Q: What does rev-vdW-DF2 give for a single adatom of Cu on a one-layer-thick MoSe2 sheet (not reacted with the substrate) (remark: the same calculation in r2SCAN+rVV10 missed its lab check)?
A: The binding energy relative to the free atom (positive = bound) is 1.25 eV.

Task: estimate the rev-vdW-DF2 result for C2H4* → 2 CH2* on Si-terminated CoSi2(111) (remark: not checked against measurements).
Answer: ΔE of reaction with adsorbates at infinite separation -0.01 eV

Q: What does r²SCAN+rVV10 give for an m-HfO2 (011) slab in vacuum (P21/c, 8 cation layers) (37 Å² surface cell, 3 × (one O swapped for 2 F) on each of the top and bottom faces) (remark: not checked against measurements)?
A: The cation interlayer relaxation Δd_1,2 vs. bulk (counted from the surface inward, top and bottom averaged) is 11.4 %, the cation interlayer relaxation Δd_2,3 vs. bulk (counted from the surface inward, top and bottom averaged) is -3.4 %, the cation interlayer relaxation Δd_3,4 vs. bulk (counted from the surface inward, top and bottom averaged) is 0.8 % and the cation interlayer relaxation Δd_4,5 vs. bulk (counted from the surface inward, top and bottom averaged) is -0.7 %.

Q: What does r2SCAN give for an O atom (bonded to 3 Zn; to 4 Zn without the defect; 3.40 Å from the defect) at interstitial H (charge +1; as a hydroxyl; nearest metals Zn at 2.2 Å, Zn at 2.4 Å, Zn at 2.5 Å, Ga at 2.5 Å and In at 2.7 Å) in amorphous In-Ga-Zn oxide (In:Ga:Zn = 1:1:2) (remark: such values missed their lab check; a learned potential made the glass)?
A: The NQCC C_Q for ¹⁷O is 3.00 MHz and the electric field gradient asymmetry parameter is 0.81.

Task: estimate the r2SCAN result for an In atom (neighbours O at 2.04, 2.10, 2.10 and 2.32 Å; nearest metal In at 3.16 Å; 1.62 Å from the defect) at an O vacancy holding one H (charge 0; as H on metal; the missing O was bonded to 3 In; nearest metals In at 1.6 Å, In at 2.1 Å, In at 2.4 Å, In at 3.1 Å and In at 3.8 Å) in In2O3 (amorphous) (remark: not checked against measurements; a learned potential made the glass; this method's Ga and In couplings were 30 to 70% too small in two measured radicals; the isotropic part lacks core polarization; this form is never the stable one in HSE06).
Answer: a_iso(¹¹⁵In) 1273 MHz, A_min(¹¹⁵In) (hyperfine principal value of smallest magnitude) 1222 MHz, ¹¹⁵In A-tensor principal value (middle by absolute value) 1228 MHz and ¹¹⁵In hyperfine coupling tensor principal component (largest in magnitude) 1368 MHz

Task: estimate the r²SCAN+rVV10 result for HfCp2Cl2 adsorbed on 4H-SiC(0001), with one OH on each top Si atom (adsorbed as the whole molecule, 1.02 per square nanometre) (remark: an idealized termination).
Answer: net Bader charge of the adsorbate 0.01 e and adsorbate-induced shift of the vacuum level 0.28 eV

Task: estimate the scalar-relativistic MP2 result for an isolated pair of neutral Xe atoms (lowest electronic state found, relative to the separate atoms) (remark: the same calculation in r2SCAN missed its lab check on noble gases' repulsion below 80 eV).
Answer: potential energy of interaction with the atoms 1.4 Å apart 93.28 eV, potential energy of interaction with the atoms 1.5 Å apart 68.94 eV, potential energy of interaction with the atoms 1.6 Å apart 51.44 eV, potential energy of interaction with the atoms 1.8 Å apart 30.09 eV, potential energy of interaction with the atoms 2 Å apart 17.55 eV and potential energy of interaction with the atoms 2.2 Å apart 10.14 eV

Q: What does HSE06 on r²SCAN+rVV10 geometries give for Bi-substituted polar orthorhombic HfO2 with Bi on 12.5% of cation sites and 3.12% of the O sites vacant to compensate it (unstressed, one Hf28Bi4O62 SQS, uniform polarization inversion, SA-type oxygen displacement across the cation planes, Pbcm structure on the path)?
A: The theoretical energy gap (at the transition state) is 3.6 eV.

Q: What does transition-state theory on PBEsol with r²SCAN+rVV10's prefactor give for a lone Ag adatom on stepped Cu(111) at the B step (triangular microfacet) (remark: the same calculation in r2SCAN+rVV10 missed its lab check on barriers; the prefactor is assumed, and may be tenfold off)?
A: The exchange rate per path for step descent at 25 °C is 1.5e+07 s⁻¹, the exchange rate per path for step descent at 100 °C is 1.4e+08 s⁻¹, the exchange rate per path for step descent at 250 °C is 1.9e+09 s⁻¹ and the exchange rate per path for step descent at 400 °C is 8e+09 s⁻¹.

Task: estimate the ωB97X-D3(BJ) result for gaseous ZrEtCl⁺ (doublet, cation of: chloro(ethyl)zirconium).
Answer: Hirshfeld atomic charge of Zr 0.95 e, Hirshfeld charge of the ethyl ligand 0.14 e, Hirshfeld atomic charge of Cl -0.09 e, net Hirshfeld spin population at the Zr site 0.94, Hirshfeld spin pop. on Et 0.04 and net Hirshfeld spin population at the Cl site 0.02

Task: estimate the r²SCAN+rVV10 result for the reaction SiHCl2* → SiCl2* + H* (decomposition of an adsorbed fragment; the group's H moves to a surface Si atom that is three or more bonds from its site, and its Si atom bonds to a surface Ge atom that is two bonds from its site) at the two atoms of one dimer (Si-SiHCl2 and Si-H) on otherwise clean Si0.5Ge0.5(001)-(2×1) coherently strained to Si (−2.0% strain) (surface cell area 2.36 nm²) (remark: this method missed its lab check on barriers; a lower path may exist; one random arrangement of the alloy; the reference surface relaxed to a lower form).
Answer: activation energy barrier (Ea) 1.82 eV and reverse reaction barrier 2.34 eV

Q: What does r2SCAN give for Ge (Fd-3m) substitutionally doped with 1.4×10²¹ cm⁻³ B (3.12 at.%) (periodic dopants in charge state q = 0, undoped lattice parameters from r2SCAN, w/o SOC, CB edge taken as Ec(L)) (remark: not checked against measurements)?
A: The doping-induced valence band edge shift (aligned at the host cores) is 0.090 eV, the unfolded weight at the valence band edge Ev is 98 %, the proportion of the VBM wavefunction residing on B is 2.7 %, the CBM shift upon doping, with host-core alignment is 0.034 eV, the Bloch spectral weight of the CB edge is 97 % and the atom-projected weight of B at the conduction band edge EC is 2.2 %.

Q: What does r2SCAN give for H at an interstitial site in amorphous In-Ga-Zn oxide (In:Ga:Zn = 3:1:2 at. ratio) (remark: a learned potential made the glass; not checked against measurements; the RPA puts such levels lower in energy; some of its traps are shallow in r2SCAN, and may ionise in a larger cell)?
A: The site-to-site standard deviation of the +1/-1 thermodynamic transition level is 0.26 eV and the site-to-site standard deviation of the +1/-1 thermodynamic transition level, allowing any energy-lowering hop in each charge state is 0.25 eV.

Task: estimate the CCSD(T)//ωB97X-D3(BJ) result for the gas-phase dissociative ionization e⁻ + AlCl2(NMe3) → AlCl2 + NMe3⁺ + 2 e⁻ (remark: not checked against measurements).
Answer: thermochemical threshold Eth(0 K) 9.30 eV

Q: What does LAK on r²SCAN geometries give for an In atom (bonded to 3 O and 2 H; to 5 O without the defect; 1.86 Å from the defect) at an O vacancy holding two H (charge 0; as two H on metals; the missing O was bonded to 4 In; nearest metals In at 2.3 Å, In at 2.6 Å, In at 2.6 Å, In at 2.8 Å and Zn at 3.0 Å) in indium zinc oxide (amorphous, 1 In per 2 Zn) (remark: such values missed their lab check, which had only other elements; a learned potential made the glass)?
A: The ¹¹⁵In C_Q is -186 MHz.

Task: estimate the r²SCAN+rVV10 result for wurtzite GaN with Mg on 16.7% of the cation sites and Ti on 16.7% of the cation sites ((0001) film at -2% biaxial strain, one quasi-random Ga32Mg8Ti8N48 cell) (remark: not checked against measurements).
Answer: open-circuit LA velocity along c, vL^D 8.05 km/s

Q: What does HSE06 + transition-state theory with a kT/h prefactor give for a regular Si-O bond near the interface of monoclinic HfO2(001) on amorphous SiO2 (0.6 Å into the amorphous SiO2 from interface 1, total charge 0, reaction: Si-O + H2O → Si-OH + H-O) (remark: one path at one site in one model; the bonds that change differ from those named; not checked against measurements)?
A: The log₁₀ of the forward reaction rate (s⁻¹) including zero-point energy at 125 °C is -5.5, the log₁₀ of the forward reaction rate (s⁻¹) including zero-point energy at 400 °C is 2.3, the log10 of the reverse-reaction rate per second with zero-point vibrational energy correction, 125 °C is -4.6 and the log10 of the reverse-reaction rate per second with zero-point vibrational energy correction, 400 °C is 2.8.

Task: estimate the r2SCAN result for an O atom (bonded to 3 In and 1 Ga at 2.01 to 2.28 Å) in amorphous In-Ga oxide (In:Ga = 3:1) (defect-free, quenched sample 4) (remark: such values missed their lab check; a learned potential made the glass).
Answer: NQCC C_Q for ¹⁷O 3.34 MHz and electric field gradient asymmetry parameter 0.43

Task: estimate the transition-state theory on optB88-vdW//r²SCAN+rVV10 result for the reaction O-H* + Ru(EtCp)(NC4H4) → O-Ru(EtCp)* + pyrrole (Ru(EtCp)(NC4H4) = (ethylcyclopentadienyl)(pyrrolyl)ruthenium) on Cu2O(100) surface bearing 5.6 bridging OH groups per nm², representing the native oxide of copper (supercell area 1.43 nm², p_gas = 10 Pa) (remark: r2SCAN+rVV10 missed its lab check on sticking probabilities; a higher saddle may lie on the way).
Answer: log10 of net reaction events per site per second at 150 °C, disregarding competing reactions -3.0, log10 of net reaction events per site per second at 250 °C, disregarding competing reactions -2.7, log10 of net reaction events per site per second at 350 °C, disregarding competing reactions -2.4 and log10 of net reaction events per site per second at 450 °C, disregarding competing reactions -2.3

Q: What does PBEsol give for the Σ19 (331)[1-10] symmetric tilt grain boundary in rock-salt TiC (remark: not checked against measurements)?
A: The W_sep (work of separation) is 5.56 J m-2.

Q: What does scalar-relativistic r²SCAN give for a free pair of neutral rubidium and rhenium atoms (head-on approach along the lowest potential curve found, at the stated c.m. energy) (remark: not checked against measurements; lacks spin-orbit coupling, which matters here)?
A: The distance of closest approach at 1 eV is 2.341 angstrom, the distance of closest approach at 3 eV is 2.067 angstrom, the distance of closest approach at 10 eV is 1.738 angstrom, the distance of closest approach at 30 eV is 1.476 angstrom and the distance of closest approach at 100 eV is 1.186 angstrom.

Q: What does r²SCAN+rVV10 give for HfCl4 adsorbed on a full inhibitor layer of thiophene (bound by thiophene → C4H4S*; 2.7 per nm²), less one molecule per cell, on bare W(110) slab (1.48 nm² surface unit cell)?
A: The minimum interatomic distance between Hf of the adsorbed molecule and W of the substrate surface is 2.97 angstrom, the height of the precursor's Hf relative to the undisturbed layer's topmost non-H atom is 0.3 angstrom and the q_Bader of the adsorbed molecule is -0.63 e.

Q: What does r²SCAN+rVV10 give for Gd-substituted polar orthorhombic Hf0.5Zr0.5O2 with Gd on 6.25% of cation sites and 1.56% of the O sites vacant to compensate it ((001) film, biaxial strain ε = -1%, one Hf15Zr15Gd2O63 quasirandom cell, lowest-lying unconstrained +P to −P path found, 32 f.u.) (remark: 4f levels left out)?
A: The V/N_cation at the transition state is 33.60 Å³ and the theoretical energy gap (at the transition state) is 4.1 eV.

Q: What does r²SCAN+rVV10 give for Ti(NMe2)4 adsorbed on a free monolayer of WSe2 (coverage 0.66 per nm², intact)?
A: The closest-contact distance between adsorbate H and surface Se atoms not bonded to each other is 2.85 angstrom and the largest change in d(Ti–N) from the free to the adsorbed molecule is -0.017 angstrom.

Task: estimate the r²SCAN molecular dynamics result for one impact of a neutral 6.8 eV Xe atom on bare (111) face of Pt (polar angle of incidence 45°, impact parameters of 0.94 Å and 1.90 Å with respect to two first-layer Pt atoms, surface temperature 0 K) (remark: one trajectory, not a mean).
Answer: kinetic energy of the remaining atoms at the end of the simulation (411 fs) 0.89 eV, net potential energy gained by the end of the 411 fs simulation 0.99 eV and energy lost to the surrounding solid (modeled as damping) by the end of the simulation at 411 fs 0.77 eV

Task: estimate the scalar-relativistic LDA result for an isolated pair of neutral Cl and Tl atoms (lowest electronic state found, relative to the separate atoms) (remark: not checked against measurements).
Answer: potential energy of interaction with the atoms 0.3 Å apart 8017.2 eV, potential energy of interaction with the atoms 0.35 Å apart 5407.4 eV, potential energy of interaction with the atoms 0.4 Å apart 3758.0 eV, potential energy of interaction with the atoms 0.45 Å apart 2671.0 eV, potential energy of interaction with the atoms 0.5 Å apart 1945.3 eV and potential energy of interaction with the atoms 0.6 Å apart 1102.1 eV

Q: What does PBEsol ΔSCF on r²SCAN+rVV10 geometries give for a surface Ir atom (bonded to 9 Ir, and to Mo of the adsorbate; 0.1 Å above the adsorbate-free surface's top heavy atom) beside the adsorbed product of the step MoO2Cl2 → MoO2Cl* + Cl* on Ir(111) (clean surface) (surface coverage 0.98 nm⁻²) (remark: its lab check passed, but had no case like this; the product may have lower forms)?
A: The EB(Ir 4f7/2) (EF = 0, calibrated to one experimental line) is 60.58 eV and the ΔBE(Ir 4f7/2) vs. the substrate peak is -0.23 eV.

Q: What does scalar-relativistic r²SCAN give for a free pair of neutral silicon and krypton atoms (head-on approach along the lowest potential curve found, at the stated c.m. energy) (remark: not checked against measurements)?
A: The distance of closest approach at 1 eV is 2.164 angstrom, the distance of closest approach at 3 eV is 1.909 angstrom, the distance of closest approach at 10 eV is 1.610 angstrom, the distance of closest approach at 30 eV is 1.332 angstrom, the distance of closest approach at 100 eV is 1.015 angstrom and the distance of closest approach at 300 eV is 0.736 angstrom.

Task: estimate the vdW-DF2 result for PCl3 adsorbed on bare Mo(110) (coverage 0.89 per nm², reacted: split into P (on Mo) and 3 × Cl (on Mo), 3 P-Cl bonds opened).
Answer: shortest bond from adsorbate P to surface Mo 2.42 angstrom

Task: estimate the r2SCAN result for Al-terminated CsCl-type NiAl(100) roughened by a compact island of about half a monolayer of its own atoms (surface area per cell: 131 Å²) (remark: not checked against measurements).
Answer: share of surface-reflected electrons that conserve k∥ 0.19 and share of reflected electrons that change band 0.17

Task: estimate the rev-vdW-DF2 result for the reaction MoH2Cp2(g) + 3 SiH2I2(g) → MoSi2(s) + SiI2(g) + 5 C2H2(g) + 4 H2(g) + 4 I(g) (remark: this method missed its lab check, putting depositions too far uphill).
Answer: reaction energy from total electronic energies 17.34 eV, Gibbs free energy of reaction at 200 °C and 1 bar partial pressure of each gas 10.38 eV, Gibbs free energy of reaction at 300 °C and 1 bar partial pressure of each gas 9.06 eV and Gibbs free energy of reaction at 400 °C and 1 bar partial pressure of each gas 7.72 eV

Task: estimate the rev-vdW-DF2 result for the band of the twist of NH2 bonded to two Si (mixed with the Mo-N stretch of N bonded to Mo and Si; one mode per cell) at the reacting site before the step N-MoCl4* + NH3 → N-MoCl3(NH2)* + HCl (earlier: MoCl5 binds at N-H and loses Cl as HCl; one surface proton had also moved) on (0001)-oriented β-Si3N4 with 6.0 NH2 and 6.0 NH surface species per nm² (1.5 nm² supercell) (remark: not checked against measurements).
Answer: infrared intensity per cell for polarization perpendicular to the surface 32 km/mol